Calculated properties

[HSE06 on r2SCAN geometries] amorphous InGaZnO4, O atom (bonded to 1 In and 2 Zn; 3.82 Å from the defect) at interstitial H (charge -1; as a hydroxyl; nearest metals Ga at 2.4 Å, Ga at 2.4 Å, Zn at 2.6 Å, Zn at 3.1 Å and Zn at 3.1 Å) (remark: such values missed their lab check; a learned potential made the glass; metals trap two of the electrons, and in HSE06 such forms are almost never as stable as charge +1; includes a lasting rearrangement of the glass): nuclear quadrupole coupling constant C_Q of ¹⁷O = 3.22 MHz
[LAK on r2SCAN geometries] amorphous indium gallium zinc oxide with an atomic ratio of In:Ga:Zn = 4:2:3, O atom (bonded to 2 In and 2 Zn; 3.75 Å from the defect) at interstitial H (charge -1; as a hydroxyl; nearest metals Ga at 2.4 Å, Zn at 2.5 Å, Ga at 2.8 Å, Ga at 2.9 Å and In at 3.0 Å) (remark: such values missed their lab check; a learned potential made the glass; it may ionize in a larger cell; metals trap two of the electrons, and in HSE06 such forms are almost never as stable as charge +1; includes a lasting rearrangement of the glass): nuclear quadrupole coupling constant C_Q of ¹⁷O = 2.29 MHz
[LAK on r2SCAN geometries] amorphous indium gallium zinc oxide with an atomic ratio of In:Ga:Zn = 2:1:1, O atom (bonded to 3 In and 1 Zn; 2.96 Å from the defect) at interstitial H (charge -1; as H on metal; nearest metals Ga at 1.9 Å, In at 2.0 Å, Zn at 2.5 Å, In at 3.0 Å and In at 3.1 Å) (remark: such values missed their lab check; a learned potential made the glass; usually not the lowest form at this charge): nuclear quadrupole coupling constant C_Q of ¹⁷O = 1.65 MHz
[LAK on r2SCAN geometries] amorphous In-Zn oxide (In:Zn = 1:2), O atom (bonded to 3 In and 1 Zn; 3.27 Å from the defect) at an O vacancy (charge 0; the missing O was bonded to 1 In and 3 Zn; nearest metals In at 1.3 Å, Zn at 1.7 Å, Zn at 2.4 Å, Zn at 2.6 Å and Zn at 3.5 Å) (remark: such values missed their lab check; a learned potential made the glass): nuclear quadrupole coupling constant C_Q of ¹⁷O = -1.42 MHz
[r²SCAN] amorphous indium gallium oxide with an atomic In:Ga ratio of 1:1, O atom (bonded to 3 In and 1 Ga; 3.01 Å from the defect) at interstitial H (charge +1; as a hydroxyl; nearest metals Ga at 2.4 Å, In at 2.6 Å, Ga at 2.9 Å, In at 3.0 Å and In at 3.2 Å) (remark: such values missed their lab check; a learned potential made the glass): nuclear quadrupole coupling constant C_Q of ¹⁷O = 2.15 MHz, η (EFG) = 0.56
[LAK on r2SCAN geometries] amorphous indium gallium zinc oxide with an atomic ratio of In:Ga:Zn = 3:1:2, O atom (bonded to 3 In and 1 Zn; 3.62 Å from the defect) at an O vacancy (charge 0; the missing O was bonded to 2 In and 1 Ga; nearest metals Ga at 1.5 Å, In at 1.8 Å, In at 2.5 Å, Ga at 3.4 Å and Zn at 3.5 Å) (remark: such values missed their lab check; a learned potential made the glass): nuclear quadrupole coupling constant C_Q of ¹⁷O = -2.09 MHz
[LAK on r2SCAN geometries] amorphous gallium zinc oxide with an atomic Ga:Zn ratio of 5:1, O atom (bonded to 4 Ga; 3.13 Å from the defect) at an O vacancy (charge 0; the missing O was bonded to 3 Ga; nearest metals Ga at 1.5 Å, Ga at 1.9 Å, Ga at 2.5 Å, Ga at 3.1 Å and Ga at 3.5 Å) (remark: such values missed their lab check; a learned potential made the glass): nuclear quadrupole coupling constant C_Q of ¹⁷O = 2.33 MHz
[HSE06 on r2SCAN geometries] amorphous gallium zinc oxide with an atomic Ga:Zn ratio of 1:1, O atom (bonded to 2 Ga and 1 Zn; 2.75 Å from the defect) at an O vacancy holding one H (charge +1; as H on metal; the missing O was bonded to 2 Ga and 2 Zn; nearest metals Ga at 1.8 Å, Zn at 2.0 Å, Ga at 2.5 Å, Zn at 2.7 Å and Zn at 2.9 Å) (remark: such values missed their lab check; a learned potential made the glass): nuclear quadrupole coupling constant C_Q of ¹⁷O = -3.97 MHz
[r²SCAN] amorphous indium zinc oxide with an atomic In:Zn ratio of 1:1, O atom (bonded to 3 In and 1 Zn; 2.72 Å from the defect) at an O vacancy holding two H (charge 0; as two H on metals; the missing O was bonded to 4 In; nearest metals In at 2.1 Å, In at 2.1 Å, In at 2.3 Å, In at 2.5 Å and In at 3.5 Å) (remark: such values missed their lab check; a learned potential made the glass; includes a lasting rearrangement of the glass; the sign means little, as η is near 1): nuclear quadrupole coupling constant C_Q of ¹⁷O = 1.53 MHz, η (EFG) = 1
[r²SCAN] amorphous indium gallium zinc oxide with an atomic ratio of In:Ga:Zn = 5:1:3, O atom (bonded to 1 In and 3 Zn; 3.67 Å from the defect) at an O vacancy (charge +2; the missing O was bonded to 3 In; nearest metals In at 2.3 Å, In at 2.6 Å, In at 2.6 Å, Zn at 2.9 Å and In at 2.9 Å) (remark: such values missed their lab check; a learned potential made the glass): nuclear quadrupole coupling constant C_Q of ¹⁷O = 3.04 MHz, η (EFG) = 0.47
[LAK on r2SCAN geometries] glassy Ga2O3, O atom (bonded to 3 Ga at 1.82 to 1.91 Å) (the lower in coupling of 2 such), quenched, defect-free, sample ID 2 (remark: such values missed their lab check; a learned potential made the glass): nuclear quadrupole coupling constant C_Q of ¹⁷O = 4.56 MHz
[LAK on r2SCAN geometries] amorphous In-Ga-Zn oxide (In:Ga:Zn = 5:1:6), O atom (bonded to 1 In and 3 Zn at 1.88 to 2.26 Å), defect-free, quenched sample 1 (remark: such values missed their lab check; a learned potential made the glass): nuclear quadrupole coupling constant C_Q of ¹⁷O = -2.20 MHz
[LAK on r2SCAN geometries] amorphous In-Ga-Zn oxide (In:Ga:Zn = 2:2:1), O atom (bonded to 2 In and 1 Ga at 1.88 to 2.18 Å), defect-free, quenched sample 1 (remark: such values missed their lab check; a learned potential made the glass): nuclear quadrupole coupling constant C_Q of ¹⁷O = 4.61 MHz
[LAK on r2SCAN geometries] amorphous In-Ga-Zn oxide (In:Ga:Zn = 2:1:2), O atom (bonded to 3 In and 1 Zn at 1.92 to 2.27 Å), defect-free, quenched sample 4 (remark: such values missed their lab check; a learned potential made the glass): nuclear quadrupole coupling constant C_Q of ¹⁷O = 1.26 MHz
[LAK on r2SCAN geometries] amorphous indium zinc oxide with an atomic In:Zn ratio of 1:3, O atom (bonded to 1 In and 3 Zn; 2.66 Å from the defect) at an O vacancy holding one H (charge -1; as H on metal; the missing O was bonded to 1 In and 3 Zn; nearest metals Zn at 1.5 Å, Zn at 1.7 Å, Zn at 1.8 Å, Zn at 2.6 Å and Zn at 2.9 Å) (remark: such values missed their lab check; a learned potential made the glass; metals trap two of the electrons, and in HSE06 such forms are almost never as stable as charge +1): nuclear quadrupole coupling constant C_Q of ¹⁷O = -2.43 MHz
[HSE06 on r2SCAN geometries] amorphous indium gallium zinc oxide with an atomic ratio of In:Ga:Zn = 1:3:6, O atom (bonded to 3 Zn; 3.92 Å from the defect) at interstitial H (charge +1; as a hydroxyl; nearest metals Ga at 2.4 Å, Zn at 2.6 Å, Zn at 2.7 Å, Zn at 2.8 Å and Ga at 3.2 Å) (remark: such values missed their lab check; a learned potential made the glass): nuclear quadrupole coupling constant C_Q of ¹⁷O = 5.14 MHz
[HSE06 on r2SCAN geometries] amorphous indium zinc oxide with an atomic In:Zn ratio of 1:5, O atom (bonded to 1 In and 3 Zn; 3.26 Å from the defect) at interstitial H (charge +1; as a hydroxyl; nearest metals Zn at 2.4 Å, Zn at 2.5 Å, Zn at 2.5 Å, Zn at 2.6 Å and Zn at 2.7 Å) (remark: such values missed their lab check; a learned potential made the glass; includes a lasting rearrangement of the glass; the sign means little, as η is near 1): nuclear quadrupole coupling constant C_Q of ¹⁷O = 2.56 MHz
[HSE06 on r2SCAN geometries] amorphous In-Ga-Zn oxide (In:Ga:Zn = 2:3:1), O atom (bonded to 1 In, 2 Ga and 1 Zn at 1.85 to 2.15 Å), defect-free, quenched sample 1 (remark: such values missed their lab check; a learned potential made the glass): nuclear quadrupole coupling constant C_Q of ¹⁷O = 2.86 MHz
[LAK on r2SCAN geometries] amorphous indium gallium zinc oxide with an atomic ratio of In:Ga:Zn = 3:1:1, O atom (bonded to 1 In, 1 Ga and 1 Zn at 1.80 to 2.12 Å), quenched, defect-free, sample ID 3 (remark: such values missed their lab check; a learned potential made the glass): nuclear quadrupole coupling constant C_Q of ¹⁷O = 3.96 MHz
[LAK on r2SCAN geometries] amorphous indium gallium oxide with an atomic In:Ga ratio of 1:2, O atom (bonded to 1 In and 2 Ga; 2.81 Å from the defect) at an O vacancy holding two H (charge 0; as two H on metals; the missing O was bonded to 4 Ga; nearest metals Ga at 1.6 Å, Ga at 2.1 Å, Ga at 2.3 Å, Ga at 2.3 Å and Ga at 3.2 Å) (remark: such values missed their lab check; a learned potential made the glass): nuclear quadrupole coupling constant C_Q of ¹⁷O = 4.91 MHz
[LAK on r2SCAN geometries] amorphous indium gallium oxide with an atomic In:Ga ratio of 3:1, O atom (bonded to 3 In; to 4 In without the defect; 3.11 Å from the defect) at an O vacancy holding one H (charge -1; as H on metal; the missing O was bonded to 3 In and 1 Ga; nearest metals In at 2.1 Å, Ga at 2.2 Å, In at 2.5 Å, In at 2.7 Å and In at 3.7 Å) (remark: such values missed their lab check; a learned potential made the glass; it may ionize in a larger cell; metals trap two of the electrons, and in HSE06 such forms are almost never as stable as charge +1): nuclear quadrupole coupling constant C_Q of ¹⁷O = 4.01 MHz
[r²SCAN] amorphous indium gallium zinc oxide with an atomic ratio of In:Ga:Zn = 10:1:1, O atom (bonded to 3 In and 1 Zn at 2.11 to 2.16 Å), quenched, defect-free, sample ID 1 (remark: such values missed their lab check; a learned potential made the glass): nuclear quadrupole coupling constant C_Q of ¹⁷O = 1.76 MHz, η (EFG) = 0.04
[LAK on r2SCAN geometries] glassy In2O3, O atom (bonded to 4 In; 3.14 Å from the defect) at interstitial H (charge -1; as a hydroxyl; nearest metals In at 2.2 Å, In at 2.4 Å, In at 2.5 Å, In at 3.0 Å and In at 3.4 Å) (remark: such values missed their lab check; a learned potential made the glass; it may ionize in a larger cell; metals trap two of the electrons, and in HSE06 such forms are almost never as stable as charge +1): nuclear quadrupole coupling constant C_Q of ¹⁷O = -3.15 MHz
[HSE06 on r2SCAN geometries] amorphous In-Ga oxide (In:Ga = 1:5), O atom (bonded to 4 Ga; 2.31 Å from the defect) at interstitial H (charge -1; as H on metal; nearest metals Ga at 1.7 Å, Ga at 1.8 Å, Ga at 2.3 Å, Ga at 2.8 Å and In at 3.3 Å) (remark: such values missed their lab check; a learned potential made the glass; usually not the lowest form at this charge): nuclear quadrupole coupling constant C_Q of ¹⁷O = -3.20 MHz
[r²SCAN] amorphous indium gallium zinc oxide with an atomic ratio of In:Ga:Zn = 4:1:1, O atom (bonded to 3 In and 1 Zn; 2.89 Å from the defect) at an O vacancy (charge 0; the missing O was bonded to 4 In; nearest metals In at 1.6 Å, In at 2.0 Å, In at 2.2 Å, In at 2.6 Å and Ga at 3.7 Å) (remark: such values missed their lab check; a learned potential made the glass; it may ionize in a larger cell): nuclear quadrupole coupling constant C_Q of ¹⁷O = 1.39 MHz, η (EFG) = 0.81